Within DD-PBE0 on HSE06 geometries, a pair made of substitutional Ba on the Hf site and substitutional Zr on the Hf site in baddeleyite-type HfO$_2$ (charge -1, spin 1/2, about C1 symmetry, nucleus: Hf with 7 O at 2.04 to 2.21 Å, 2.16 Å from the atom with the most spin) (remark: this charge is never the stable one) is found to have a net spin on the atom (in its Voronoi cell) of -0.006 electrons.
Within r2SCAN on HSE06 geometries, a pair made of C on the Si site and substitutional F on the C site in 4H-SiC (4H polytype, charge +2, spin 1/2, on the hexagonal site of Si and the quasi-cubic site of C, about Cs symmetry, nucleus: F with 2 Si at 1.89 Å, part of the defect, 2.7 Å from the atom with the most spin) is found to have a net spin on the atom (in its Voronoi cell) of 0.027 electrons.
Within HSE, a pair made of substitutional Si on the Zr site and substitutional Si on the Zr site in monoclinic ZrO$_2$ (charge -1, spin 1/2, about C1 symmetry, nucleus: Zr with 7 O at 2.07 to 2.26 Å, 3.37 Å from the atom with the most spin) (remark: this charge is never the stable one) is found to have a net spin on the atom (in its Voronoi cell) of 0.120 electrons, a net s spin on the atom (in its PAW sphere) of 0.009 electrons, a net p spin on the atom (in its PAW sphere) of 0.001 electrons and a net d spin on the atom (in its PAW sphere) of 0.081 electrons.
Within r2SCAN on HSE06 geometries, B on Si's site next to Te on Si's site in diamond cubic Si [Fd-3m] (charge 0, spin 1/2, about Cs symmetry, nucleus: Si with 4 Si at 2.35 to 2.36 Å, 5.78 Å from the atom with the most spin, mean of 4 alike) (remark: the cell is far too small for this state; sensitive to the k-mesh) is found to have a net spin on the atom (in its Voronoi cell) of 0.006 electrons.
A pair made of substitutional Ti on the Hf site and a H interstitial in ordered Hf$_{0.5}$Zr$_{0.5}$O$_2$ [Pc, No. 7] (polar orthorhombic phase, Hf and Zr in alternate (001) planes, charge 0, spin 1/2, about C1 symmetry, nucleus: Ti with 7 O at 2.08 to 2.36 Å and 1 H at 2.30 Å, part of the defect and with the most spin) was studied in HSE, where its net spin on the atom (in its Voronoi cell) equals 0.903 electrons, its net s spin on the atom (in its PAW sphere) equals 0.005 electrons, its net p spin on the atom (in its PAW sphere) equals 0.007 electrons and its net d spin on the atom (in its PAW sphere) equals 0.876 electrons.